formula	space group	system	theory	remark	result
P63mc ZnO containing 2.6×10²¹ cm⁻³ of P_Zn substitutional defects (6.25% of Zn sites)	-	periodic array of neutral dopants, at the undoped r2SCAN lattice, site symmetry m, no spin-orbit coupling	LAK on r²SCAN geometries	not checked against measurements	band velocity relative to the undoped band's (corrected for the array's band folding, at the Fermi surface) 0.87; spectral weight kept by the unfolded band (at the Fermi surface) 71 %; share of the band on P (at the Fermi surface) 4.1 %; share of the band on the replaced atom before doping (at the Fermi surface) 2.7 %
Br_S-doped HfS2 (P-3m1) at 1.04% site fraction, 3.1×10²⁰ Br/cm³	-	bulk layered crystal, periodic array of neutral dopants, at the undoped r2SCAN+rVV10 lattice, no spin-orbit coupling	LAK on r²SCAN+rVV10 geometries	the same calculation in HSE06 missed its lab check	optical effective mass along c (undoped host with as many electrons in rigid bands) 2.93 m_e; optical effective mass perpendicular to c (undoped host with as many electrons in rigid bands) 0.507 m_e
RuAl(110) with 1.0 Cl per nm² on its terrace	-	etch step *Ru + *Cl → RuCl(g) (the Ru is an adatom, and takes Cl from the terrace), 1.00 nm² cell	RPBE//r²SCAN+rVV10	not checked against measurements; its electronic state is in doubt; r2SCAN+rVV10's magnetism here may be an artefact	reaction energy (to the adsorbed products, before desorption) -0.53 eV
P21/c Hf0.5Zr0.5O2 with 12.5% of the cations replaced by Ti	-	clamped to the polar phase's (111) plane at +2% biaxial strain, in its own lowest orientation, one quasi-random Hf14Zr14Ti4O64 cell	r²SCAN+rVV10	not checked against measurements	mean static permittivity (at fixed strain) 22.9; static permittivity normal to the film (at fixed strain, with its long axis at about 55° to the film's normal, its twofold axis at about 55° to the film's normal and the normal within its obtuse angle) 24.5; mean optical permittivity 5.13; lowest principal static permittivity (at fixed strain) 17.9; middle principal static permittivity (at fixed strain) 25.2; highest principal static permittivity (at fixed strain) 25.6
amorphous oxide with a metal composition of In:Ga:Zn = 2:3:1	-	O atom (bonded to 1 In and 3 Ga; 3.85 Å from the defect) at interstitial H (charge -1; as a hydroxyl; nearest metals Zn at 2.3 Å, Ga at 2.5 Å, In at 2.7 Å, In at 3.0 Å and Ga at 3.1 Å)	r2SCAN meta-GGA	such values missed their lab check; a learned potential made the glass; it may ionize in a larger cell; metals trap two of the electrons, and in HSE06 such forms are almost never as stable as charge +1; includes a lasting rearrangement of the glass	quadrupole coupling C_Q of ¹⁷O 3.96 MHz; field-gradient asymmetry η 0.32
aluminium	Fm-3m	substitutional Os atom	r2SCAN meta-GGA	not checked against measurements	solution energy (against bulk Os) -1.32 eV
reaction Cu(iPr-amd)* → Cu* + iPr-amd* on Al-terminated θ-CuAl2(001) precovered with 1.1 iPr-amd per nm²	-	1.83 nm² cell, iPr-amd: N,N'-diisopropylacetamidinate	RPBE//rev-vdW-DF2	the barrier may be too high, as the path starts above the reactants' lowest state; the saddle has no imaginary mode on a rigid slab; the surface itself rearranges; the layer rearranges into a higher form than its reference, and a lower one may exist	activation barrier from the adsorbed reactant 1.06 eV; energy of the transition state relative to the gas-phase reactant -1.12 eV; energy of the transition state less that on the clean surface, both relative to the gas 0.98 eV
4H-SiC:V (P63mc, [V] = 1.3×10²¹ cm⁻³, 2.78% of C sites)	-	periodic array of neutral dopants, site beside 4 Si (hexagonal), at the undoped r2SCAN lattice, site symmetry m, no spin-orbit coupling	HSE06 on r²SCAN geometries	not checked against measurements; another form is close in energy, and other methods may prefer it	shift on doping of the lowest level into which the valence band edge splits (majority spin) -0.161 eV; spectral weight of the lowest level into which the valence band edge splits (majority spin) 40 %; shift on doping of the second-lowest level into which the valence band edge splits (majority spin) -0.114 eV; spectral weight of the second-lowest level into which the valence band edge splits (majority spin) 41 %
amorphous oxide with a metal composition of In:Ga:Zn = 1:4:1	-	O atom (bonded to 1 In and 2 Ga; 3.70 Å from the defect) at interstitial H (charge -1; as a hydroxyl; nearest metals Ga at 2.5 Å, Ga at 2.6 Å, In at 2.8 Å, Ga at 2.8 Å and Ga at 3.6 Å)	LAK on r²SCAN geometries	such values missed their lab check; a learned potential made the glass; metals trap two of the electrons, and in HSE06 such forms are almost never as stable as charge +1	quadrupole coupling C_Q of ¹⁷O 3.27 MHz
amorphous Ga-Zn mixed oxide with a molar Ga-to-Zn ratio of 1:2	-	O atom (bonded to 1 Ga and 3 Zn; 2.70 Å from the defect) at an O vacancy holding one H (charge +1; as H on metal; the missing O was bonded to 2 Ga and 1 Zn; nearest metals Ga at 2.1 Å, Zn at 2.3 Å, Ga at 2.4 Å, Ga at 3.0 Å and Zn at 3.2 Å)	HSE06 on r²SCAN geometries	such values missed their lab check; a learned potential made the glass; includes a lasting rearrangement of the glass; the sign means little, as η is near 1	quadrupole coupling C_Q of ¹⁷O -1.62 MHz
amorphous oxide with a metal composition of In:Ga:Zn = 3:1:1	-	metal with a share of the trapped electrons at an O vacancy holding one H (charge -1; with two electrons trapped on metals)	r²SCAN ΔSCF	not checked against measurements; a learned potential made the glass; without the cell's charged background, about 0.2 eV higher per unit of positive charge; most sites may ionize in a larger cell; some sites aren't minima in HSE06; some sites include a lasting rearrangement of the glass; most sites are probably less stable than at charge +1	core-level Ga 2p binding-energy shift (relative to its element's mean in the defect-free film, mean over 14 sites where that is Ga) -0.45 eV; core-level Ga 2p binding-energy shift (relative to its element's mean in the defect-free film, lowest of 14 sites where that is Ga) -0.92 eV; core-level Ga 2p binding-energy shift (relative to its element's mean in the defect-free film, highest of 14 sites where that is Ga) 0.11 eV
amorphous In-Ga oxide (In:Ga = 2:1)	-	O atom (of a hydroxyl; neighbours Ga at 1.94 Å (which has 5 O), In at 2.26 Å (4 O), In at 2.50 Å (6 O); H at 0.983 Å; 0.98 Å from the defect) at interstitial H (charge -1; as a hydroxyl; nearest metals Ga at 2.5 Å, In at 2.7 Å, In at 2.8 Å, In at 3.0 Å and In at 3.1 Å)	LAK on r²SCAN geometries	such values missed their lab check; a learned potential made the glass; it may ionize in a larger cell; metals trap two of the electrons, and in HSE06 such forms are almost never as stable as charge +1; includes a lasting rearrangement of the glass	quadrupole coupling C_Q of ¹⁷O -6.09 MHz; field-gradient asymmetry η 0.31
β-Si3N4(0001) covered with NH2 (6.0 nm⁻²) and NH (6.0 nm⁻²)	-	one impact of a neutral 25 eV Ar atom, incident along the normal, on a line that passes 1.55 Å from H 0.1 Å above the top and 0.40 Å from H 0.8 Å below the top, slab at 0 K, depths below the host's highest atom, negative above it	r²SCAN molecular dynamics	one trajectory, not a mean	kinetic energy of the slab (at 1.2 fs) 0.00 eV; kinetic energy of the slab (at 7.1 fs) 0.00 eV; kinetic energy of the slab (at 13 fs) 0.02 eV; kinetic energy of the slab (at 19 fs) 0.27 eV; kinetic energy of the slab (at 26 fs) 2.64 eV; kinetic energy of the slab (at 28.7 fs) 4.51 eV
Zn7MgSe8	F-43m	Sr replacing Zn, an ordered alloy, on the 4b site with 4 Se neighbours at a mean 2.47 Å	r2SCAN meta-GGA	-	Bader charge of the Sr atom (defect charge 0) 1.49 e
niobium disilicide	P6222	Pd interstitial defect	r2SCAN meta-GGA	-	Bader charge of Pd -2.21 e; magnetic moment of Pd 0 μB; relaxation volume 24.1 Å³; shortest Pd-Si distance 2.21 Å; shortest Pd-Nb distance 2.73 Å
gas-phase ligand exchange TiCpCl3 + Al(CH3)3 → Ti(CH3)Cl3 + Al(CH3)2Cp	-	-	PBE0-D3(BJ)//ωB97X-D3(BJ)	not checked against measurements; a lower saddle may exist	transition-state enthalpy at 298 K (relative to the separated reactants, singlet path, step 1 of 2) 139.4 kJ/mol
Ge(100)-2×1 with the dangling bond of every dimer atom saturated by one H	-	etch step (*Ge)2(*GeH)Ge• + FNO(g) → (*Ge)2(*GeH)GeF + NO(g) (the dangling bond taking F from FNO), 1.28 nm² cell	r²SCAN+rVV10	the adsorbed state has already changed a bond	zero-point correction to the adsorption energy before reaction 0 eV
galena (lead sulphide)	Fm-3m	Al replacing Pb, with the pure elements as reservoirs	rev-vdW-DF2 with HSE06 band edges	not checked against measurements	formation energy with Fermi level in mid gap -0.53 eV; most stable charge with Fermi level in mid gap 1 e
W(NtBu)2(NMe2)2 adsorbed on bare GaN(10-10)	-	coverage 0.55 per nm², intact	r²SCAN+rVV10	-	deformation energy of the surface 0.73 eV; deformation energy of the adsorbate 2.70 eV; interaction energy of the deformed adsorbate and surface -7.57 eV; nonlocal dispersion term of the adsorption energy -1.19 eV
cubic gallium(III) arsenide	-	complex of N replacing As and a H interstitial defect, charge 0, spin 1/2, about C3v symmetry, nucleus: H with 1 N at 1.04 Å, part of the defect, 2.19 Å from the atom with the most spin	r²SCAN on HSE06 geometries	-	isotropic ¹H hyperfine coupling a -28.6 MHz; axial ¹H hyperfine coupling b (A∥ = a + 2b) 23.2 MHz; net spin on the atom (in its Voronoi cell) 0.187 electrons
Al3Ni2	P-3m1	Na replacing Al, the lowest of the inequivalent sites, rich limits set by the pure elements or spontaneous vacancies, ignoring other compounds	optB86b-vdW on r²SCAN geometries	not checked against measurements	solution energy (Ni-rich, Na from bulk Na) 1.86 eV; solution energy (Al-rich, Na from bulk Na) 2.89 eV
wurtzite ZnO	P63mc	As on O's site, net spin 1 μB at charge +4 and 0 μB at charge +3	DD-r²SCAN	it has rearranged away from the named sites; one charge is never the lowest (negative U); the same atoms are lower as another defect; an unsure charge correction	mass-weighted displacement ΔQ between the charge states (+4/+3) 3.65 amu^½ Å; largest displacement of an atom between the charge states (+4/+3) 0.24 Å
amorphous In-Zn mixed oxide with a molar In-to-Zn ratio of 1:1	-	Zn atom (bonded to 3 O; to 4 O without the defect; 2.25 Å from the defect) at an O vacancy holding one H (charge -1; as H on metal; the missing O was bonded to 1 In and 3 Zn; nearest metals Zn at 2.2 Å, Zn at 2.2 Å, Zn at 2.2 Å, In at 2.3 Å and Zn at 2.7 Å)	r2SCAN meta-GGA	such values missed their lab check; a learned potential made the glass; it may ionize in a larger cell; metals trap two of the electrons, and in HSE06 such forms are almost never as stable as charge +1	quadrupole coupling C_Q of ⁶⁷Zn 21.7 MHz; field-gradient asymmetry η 0.61
surface-hydroxylated α-Al2O3(0001) with bridge-bonded OH at an areal density of 15.3 nm⁻²	-	band of the symmetric Si-Cl stretch of Cl bonded to Si (mixed with the motion of the slab's own bonds; skeletal bend at Al bonded to six O; one mode per cell) at the reacting site after the step O-H* + Si(nPr)Cl3 → O-Si(nPr)Cl2* + HCl, 1.4 nm² cell	r²SCAN+rVV10	the product may have lower forms	mean length of the stretching bonds 2.103 Å; Cartesian force constant between the bond's two atoms (along the bond) 10.0 eV/Å²